First-principles data

| Crystal | Symmetry | Functional | Remark | ΔH_f [eV per atom] | expt. |
|---|---|---|---|---|---|
| FeNiRh4S8 (iron nickel rhodium sulfide) | F-43m, no. 216 | MACE-MPA-0 (machine-learned potential) | - | -0.45 | - |
| Cs2TaI6 (cesium tantalum iodide) | Fm-3m, no. 225 | LDA | doubtful: it includes the strain energy of another functional's geometry | -1.27 | - |
| Sn4Se3STe4 | Cm, no. 8 | vdW-DF3-opt2 | doubtful: it includes the strain energy of another functional's geometry | -0.24 | - |
| Ga4AlAsSb4 | R3m | GGA-PBEsol | - | -0.14 | - |
| Ba8SbAs3H4 | I4mm | PET-MAD-S 1.6 (machine-learned potential) | - | -1.09 | - |
| Sc-Zn-Ga compound ScZn2Ga | P4/mmm, no. 123 | r²SCAN | - | -0.41 | - |
| Mo4Sc4B3C3 | P-1, no. 2 | PET-OMAD-S (machine-learned potential) | - | -0.37 | - |
| trichromium dicarbide (Cr3C2) | R-3c, no. 167 | r²SCAN | - | 0.08 | Cr3C2 (orthorhombic, Pnma): formation enthalpy = -0.182 eV/atom (298 K) |
| Hf-Zr-Zn compound HfZr4Zn | P4/mmm, no. 123 | PET-OMat-S (machine-learned potential) | - | -0.07 | - |
| BaInSnH | P3m1 | HSE06 | - | -0.54 | - |
| Sr-Cd compound SrCd2 | Imma, no. 74 | LDA | doubtful: it includes the strain energy of another functional's geometry | -0.34 | - |
| Ir8La2Ca2As7P | I4mm, no. 107 | PET-OMat-S (machine-learned potential) | - | -0.65 | - |
| Hf-Ir-In compound HfIr2In | I4/mmm, no. 139 | PET-MAD-S 1.6 (machine-learned potential) | - | -0.75 | - |
| Hf4GaSnN2 | P-6m2 | WC | doubtful: it includes the strain energy of another functional's geometry | -1.30 | - |
| ZnCdSn2As4 (zinc cadmium tin arsenide) | I-4, no. 82 | r²SCAN | - | -0.23 | - |
| SnCoFeCuGe | Pmma, no. 51 | HSE06 | doubtful | 0.02 | - |